Simulation summary

Task: estimate the r2SCANh, of the electrons alone, at long wavelengths result for W2Rb2O7 (P2_1/c, #14).
Answer: birefringence 0.215 and refractive index 1.892

Task: estimate the r2SCAN result for Ag2Pd6P (Fm-3m, #225).
Answer: energy of formation -0.27 eV per atom

Q: What does r2SCAN give for In2PtCa (Cmcm, #63)?
A: The highest vibration at Γ, without the longitudinal shift is 196 cm⁻¹, the lowest optical vibration is 69 cm⁻¹ and the frequency of Ca in step with its own copies is 157.1 cm⁻¹.

Task: estimate the the bands' velocities (r2SCAN, with PBEsol's spin-orbit correction) result for La8NiIr5 (I-4).
Answer: plasma energy in r2SCAN, with any correction for spin-orbit coupling 2.44 eV

Q: What does HSE06 give for ScVO8Te2 (P2_1/c, #14)?
A: The calculated band gap is 3.77 eV.

Task: estimate the AMSET without the carriers' screening of phonons (r2SCAN's bands fitted to HSE06's, without spin-orbit coupling) result for MgBeSi2As4 (I-4) (temperature: 900, bands: hse06, carriers: holes, doping: 19).
Answer: mobility of holes at 900 K by AMSET 38 cm²/(V s), mobility of holes at 900 K by AMSET along the second-best axis 37 cm²/(V s), share of polar phonons in the pure crystal's scattering of holes at 900 K 80 %, rate at which polar phonons scatter holes in the pure crystal at 900 K 62.4 per ps, mobility with 10¹⁹ holes per cm³ at 900 K by AMSET 27 cm²/(V s) and conductivity with 10¹⁹ holes per cm³ at 900 K by AMSET 43 S/cm

Q: What does r2SCAN, at 300 K with vibrations give for Sc5O7 (C2/m, #12)?
A: The volume at 300 K with vibrations by r2SCAN is 11.06 Å³ per atom.

Q: What does Boltzmann equation in r2SCAN, with Ta's mass set to 92.9 give for Ta2O5 (Pmmn, #59) (temperature: 300, mass of: Ta, mass: 92.9)?
A: The share of the lattice thermal conductivity that is tunnelling between modes at 300 K by the Boltzmann equation in r2SCAN, with one element's mass changed is 5.97 %, the share of the heat-carrying phonons' scattering that is by four-phonon collisions at 300 K by the Boltzmann equation in r2SCAN, with one element's mass changed is 10.8 %, the free path beyond which half of the heat is carried at 300 K by the Boltzmann equation in r2SCAN, with one element's mass changed is 17.2 nm, the lattice thermal conductivity along a at 300 K by the Boltzmann equation in r2SCAN, with one element's mass changed is 11.22 W/(m K), the lattice thermal conductivity along b at 300 K by the Boltzmann equation in r2SCAN, with one element's mass changed is 5.88 W/(m K) and the lattice thermal conductivity along c at 300 K by the Boltzmann equation in r2SCAN, with one element's mass changed is 16.76 W/(m K).

Q: What does PBE0 give for BaCaDy4O8 (Pmc21) (remark: 4f levels left out)?
A: The calculated least direct gap is 5.68 eV and the calculated band gap with spin-orbit coupling is 5.67 eV.

Q: What does Boltzmann transport with scattering in proportion to the density of states (r2SCAN's bands fitted to HSE06's, with spin-orbit coupling) give for zinc-blende CdS (F-43m, #216) (temperature: 600, bands: hse06, doping: 21)?
A: The Seebeck coefficient with 10²¹ holes per cm³ at 600 K, with scattering in proportion to the density of states is 83 μV/K.

Task: estimate the Boltzmann equation in the hybrid HSE06 result for AuKSe (Cmcm, #63) (temperature: 300).
Answer: mean width of the phonons, as a share of their frequency, at 300 K by the Boltzmann equation in HSE06 8.17 %

Task: estimate the r2SCAN result for BaGe6N8 (Imm2, #44).
Answer: density 5.48 g/cm³, energy above competing phases -31 meV/atom and cohesive energy 4.60 eV/atom